Computed values

Q: What does r²SCAN+rVV10 give for a short-circuited TiN(111)/Al0.67Sc0.33N(0001)/TiN(111) capacitor with a wurtzite film and Ti-terminated electrodes (8 cation planes thick, ordered alloy with zigzag chains of the rarer cation, rock-salt TiN strained to fit the film, abrupt single-domain model, polarized from bottom to top, with one N vacancy in the layer of cation plane 4 from the bottom, one per 55 Å², neutral cell) (remark: not checked against measurements; the electrode is strained by up to 5.6%)?
A: The relaxed d_min(vac–Sc) is 2.10 Å and the relaxed d_min(vac–Al) is 1.94 Å.